{"formula": "Cl adsorbed on clean Cu(110), coverage 16.7 nm⁻²", "case": "reaction 1/2 Cl2(g) → Cl(surface), lateral cell area of 0.72 nm²", "xc": "rev-vdW-DF2//r2SCAN+rVV10", "remark": "r2SCAN+rVV10 missed its lab check; a rebuilt layer, which a real surface needn't reach", "integral reaction energy at this coverage, averaged from zero coverage [eV]": -1.49, "average reaction energy from 11.2 per nm² to this coverage [eV]": -1.10}
{"formula": "Br-adsorbed RuAl(110) (θ = 16.0 Br/nm², initially adsorbate-free surface)", "case": "reaction 1/2 Br2(g) → Br(surface), lateral cell area of 1.00 nm²", "xc": "r2SCAN+rVV10", "remark": "this method missed its lab check; a rebuilt layer, which a real surface needn't reach; r2SCAN+rVV10's magnetism here may be an artefact", "integral reaction energy at this coverage, averaged from zero coverage [eV]": -1.50, "average reaction energy from 12.0 per nm² to this coverage [eV]": -0.56}